| Crystal | System | Method | Remark | Result |
|---|---|---|---|---|
| reaction Ir(EtCp)(cod)* + H* → Ir(cod)* + EtCpH* on Ir(100) | EtCpH: 1-ethylcyclopentadiene, cod: 1,5-cyclooctadiene | optB88-vdW//rev-vdW-DF2 | this method puts whole depositions too far uphill | reaction energy (each species adsorbed separately) -3.25 eV |
| amorphous SiOC (9 at.% C, no H, modeled as Si$_{42}$C$_{10}$O$_{64}$) | reaction Si-C + HCl → Si-Cl + H-C of one molecule with one Si-C bond, at one 1.89 Å bond picked as typical, with the attacked Si bonded to 3 O and 1 C, and the leaving C to 4 Si at angles of 107°, 114° and 117° to the bond, with the molecule beside it, before it reacts | r2SCAN+rVV10 | the glass is a bond-switching model | Bader charge of the attacked Si 3.14 e; Bader charge of the leaving C -2.73 e; Bader charge of the molecule's Cl -0.45 e; Bader charge of the transferred H 0.43 e |